According to rev-vdW-DF2, the ring-opening step cyclo[C(CH₂CH₃)(O)CHCCCH]* -> CH₃CH₂C(O)CHCCCH* on the Ir(100) surface has a C–C separation in the transition state of the bond undergoing scission of 2.27 Å, a transition-state imaginary-mode wavenumber with immobile slab atoms, sign dropped of 394 cm⁻¹, a net charge on the adsorbate at the saddle point (Bader partitioning) of -0.73 e and a ZPE correction to the forward barrier of -0.09 eV.